First-principles data

When TiNiF₆ [Fm3̄m] is calculated with r2SCAN+U, the ΔH_f is -3.14 eV/atom.